Computed values

r²SCAN+rVV10 predicts that BaYCuCoO5 (P4/mmm, no. 123) has a mass density of 6.44 g/cm³, a cohesive energy of 5.64 eV/atom and an electronic density of states at the Fermi level N(E_F) of 0.225 per eV per atom. r²SCAN+U gives Li2Fe3RuO8 (P6_3mc, no. 186) a spin polarisation of the current along its most favourable direction of 0.0 %, a max. AM spin splitting of 0.00 eV, an average altermagnetic (AM) splitting of opposite-spin bands of 0.000 eV and an energy of the lowest non-altermagnetic order relative to the lowest altermagnetic order of -28.1 meV per magnetic atom.